Computed values

PBEsol gives Al3Sb2Se (Immm, no. 71) (on the lattice of Sc3Sb2Se) an average DOS within approximately ±0.2 eV of the Fermi level of 0.284 states/eV per atom, a polycrystalline shear modulus in the Voigt-Reuss-Hill approximation of 35.61 GPa, a Hill Young's modulus EH of 88.33 GPa, a Poisson's ratio (Voigt–Reuss–Hill average) of 0.240, a polycrystalline longitudinal sound velocity of 4.617 km/s and a S-wave velocity of the polycrystalline material of 2.700 km/s.